HgGeSb2 (R-3m) by PET-OMat-S (machine-learned potential) -> enthalpy of formation 0.13 eV per atom
Sc3RbCu2O6 (C2/m) by GGA-PBEsol (remark: doubtful: it relaxed to a cell whose proportions differ from the given one's by over 8%) -> enthalpy of formation -2.42 eV per atom
Ba2AuN (R3m) by PET-MAD-S 1.6 (machine-learned potential) -> enthalpy of formation -0.70 eV per atom
LaAlIn2O6 (R-3) by LDA -> enthalpy of formation -2.62 eV per atom
Li2TeI6 (P-31m) by r2SCAN+rVV10 -> enthalpy of formation -0.97 eV per atom
BaZn2Si2 (I4/mmm) by LDA (remark: doubtful: it includes the strain energy of another functional's geometry) -> enthalpy of formation -0.36 eV per atom
MgScPtRh (F-43m) by PET-MAD-S 1.6 (machine-learned potential) -> enthalpy of formation -1.02 eV per atom
LaLu2In (P4/mmm) by GGA-PBEsol -> enthalpy of formation -0.23 eV per atom